Simulation summary

SrCa2WN4 in Pmn21, Ag_{Sr} defect, 1 in 4; BLYP; net spin moment of the cell 0.999 μB; largest spin moment on one atom 0.198 μB
orthorhombic BaSi2 in Pnma, Na substituting for Si (site 2 of 3), 1 in 16; TASK; net spin moment of the cell 1 μB; largest spin moment on one atom 0.132 μB
Mg2BiPO6 in Cmcm, Si_{Bi} defect, 1 in 4; r2SCAN+D3(BJ); net spin moment of the cell 1 μB; largest spin moment on one atom 0.182 μB
Mg2PbMnO6 in R3, Ta substituting for Pb, 1 in 4; r2SCAN+rVV10; net spin moment of the cell 13 μB; largest spin moment on one atom 2.926 μB
K3ReH6 in Fm-3m, Sr_{K} defect (6-fold site), 1 in 12; hybrid DFT (HSE06); net spin moment of the cell 7 μB; largest spin moment on one atom 0.711 μB
tetragonal PbTiO3, vanadium atom occupying a Ti lattice site, 1 in 8; PBEsol+SOC; net spin moment of the cell 0.995 μB; largest spin moment on one atom 0.858 μB; largest orbital moment on one atom, in size 0.035 μB
MgHfTi2O7 in C2, neutral Li interstitial, 33-atom cell; TASK; net spin moment of the cell 1 μB; largest spin moment on one atom 0.450 μB
Hg3ZrS2Cl6 in P21/c, neutral Cl-on-S antisite, 48-atom cell; CAM-B3LYP; net spin moment of the cell 1 μB; largest spin moment on one atom 0.382 μB
FeB4O7 in Cmcm, Al_{Fe} defect, 1 in 4; DFT (r2SCAN); net spin moment of the cell 11 μB
Mg8C8GeN15 in R3m, close pair; DFT (r2SCAN); net spin moment of the cell 2 μB; largest spin moment on one atom 0.228 μB; interaction energy of the pair (negative for attraction) -2.682 eV
CaV2O6 in C2/m, Re_{V} defect, 25% Re; TPSS; net spin moment of the cell 2 μB; largest spin moment on one atom 0.824 μB
Na2H4NiSe2O10 in P-1, Nb substituting for Se, 1 in 4; DFT (PBEsol); net spin moment of the cell 3 μB; largest spin moment on one atom 1.589 μB
B3 BeS, Si_{S} defect, 1 in 27; PBEsol+SOC; net spin moment of the cell 1.999 μB; largest spin moment on one atom 0.398 μB; largest orbital moment on one atom, in size 0.004 μB
TlCrC2O6 in R-3, V_{C}^0 defect, 30-atom cell; DFT (r2SCAN); net spin moment of the cell 5 μB; largest spin moment on one atom 1.501 μB
AgCoF4 in Cmmm, Ir_{Co} defect, 1 in 4; MS-B86bl (remark: not the ground state); net spin moment of the cell 10.04 μB; largest spin moment on one atom 2.939 μB
WFePd6 in P4/mmm, Mn_{Fe} defect, 1 in 4; hybrid DFT (HSE06); net spin moment of the cell 18.14 μB; largest spin moment on one atom 4.534 μB
spinel Ni2GeO4, Cl_{O} defect, 1 in 32; MS-B86bl; net spin moment of the cell 31 μB; largest spin moment on one atom 1.653 μB
SnGeSi2O8 in P2, Bi_{Sn} defect, 1 in 4; SCAN+rVV10; net spin moment of the cell 1 μB; largest spin moment on one atom 0.283 μB
Ga5AlP2Sb4 in P3m1, Cd_{Al} defect, 1 in 4; DFT-LDA (remark: doubtful); net spin moment of the cell 0.000 μB; largest spin moment on one atom 0.000 μB
Pd9Ni2Te in P4/mmm, Pt_{Pd} defect (site 2 of 4), 1 in 18; hybrid DFT (HSE06); net spin moment of the cell 10.63 μB; largest spin moment on one atom 1.567 μB
K3ReC4N4O2 in P-1, Ga substituting for C (site 1 of 2), 1 in 8; WC; net spin moment of the cell 1 μB; largest spin moment on one atom 0.884 μB
tetragonal scheelite BiVO4, Cd_{V} defect, 1 in 4; DFT (PBEsol) (remark: doubtful: the moment doesn't fit the electron count, so bands are partly filled on this k-mesh); net spin moment of the cell 0.514 μB; largest spin moment on one atom 0.113 μB
CaGa4O7 in C2/c, Ti_{Ca} defect, 1 in 4; r2SCAN+rVV10 (remark: doubtful: the moment doesn't fit the electron count, so bands are partly filled on this k-mesh); net spin moment of the cell 1.778 μB; largest spin moment on one atom 1.267 μB
monoclinic AlNbO4, Sn_{Nb} defect, 25% Sn; mBJ; net spin moment of the cell 1 μB; largest spin moment on one atom 0.777 μB